LDA run on TiCrBr3Cl3, sheet finished: largest single-site spin moment (m_max) = 3.393 μB
r2SCAN run on silver chromium diselenide (AgCrSe2) [#160], under +1% of biaxial strain in the (0001) plane finished: largest single-site spin moment (m_max) = 2.964 μB [measured: unstrained AgCrSe2 (R3m): ordered moment = 2.55 μB (for Cr, powder neutron diffraction)]
r2SCAN+rVV10 run on NiO8ICl [#146], sheet, 2 layers finished: largest single-site spin moment (m_max) = 1.659 μB
optB88-vdW run on VNbO4(100) surface [#44], 4.0 Å film finished: largest single-site spin moment (m_max) = 1.638 μB
rSCAN run on Fe2Se3O9 [#176] (remark: not the ground state) finished: largest single-site spin moment (m_max) = 4.111 μB
PBE+D3 run on Ba4ICl7 [#6], neutral H_i center, 24-atom cell (remark: doubtful: differences from other cells or methods may come from unequal k-meshes, smearings or other settings) finished: largest single-site spin moment (m_max) = 0.304 μB
r2SCAN run on HfVO4(001) surface [#14], 10.2 Å film finished: largest single-site spin moment (m_max) = 1.201 μB
HSE06 run on rhombohedral chromium(III) bromide, sheet, 1 layer finished: largest single-site spin moment (m_max) = 2.957 μB